Computed values

Crystal; Symmetry; System; Theory; Remark; a_iso(²⁷Al) [MHz]; ²⁷Al dipolar hyperfine coupling b (A∥ = a_iso + 2b) [MHz]
sapphire (aluminum(III) oxide); -; Fe in an interstitial position (Fe_i), charge -1, spin 1/2, about C1 symmetry, nucleus: Al with 4 O at 1.78 to 2.20 Å and 1 Fe at 2.14 Å, 2.14 Å from the atom with the most spin; DD-PBE0 on HSE06 geometries; "this charge is never the stable one; the isotropic part lacks core polarization"; -367; -8.64
wurtzite aluminium nitride; P63mc; C-vacancy pair (C_N–V_N), charge +1, spin 1/2, about Cs symmetry, nucleus: Al with 3 N at 1.84 to 1.90 Å, 3.42 Å from the atom with the most spin; r2SCAN on HSE06 geometries; the isotropic part lacks core polarization; 49.8; 7.60